Task: estimate the DFT-HSE06 result for the complex formed by Al at the Zr position and Y at the Hf position (Al_Zr–Y_Hf) in ordered Hf0.5Zr0.5O2 (Pc, No. 7) (polar orthorhombic phase, Hf and Zr in alternate (001) planes, charge -1, spin 1/2, about C1 symmetry, nucleus: Zr with 7 O at 2.03 to 2.31 Å, 4.67 Å from the atom with the most spin) (remark: this charge is never the stable one; the isotropic part is numerically unsure by about 3 MHz; the isotropic part lacks core polarization).
Answer: isotropic ⁹¹Zr hyperfine coupling a -2.70 MHz

Task: estimate the DFT-HSE06 result for the complex formed by La at the Zr position and an O monovacancy (La_Zr–V_O) in monoclinic zirconia (P21/c, No. 14) (charge +2, spin 1/2, on the O site with 3 Zr at a mean 2.09 Å, about C1 symmetry, nucleus: Zr with 6 O at 1.98 to 2.15 Å, 2.15 Å from the atom with the most spin) (remark: the isotropic part is numerically unsure by about 3 MHz; the isotropic part lacks core polarization).
Answer: isotropic ⁹¹Zr hyperfine coupling a 12.6 MHz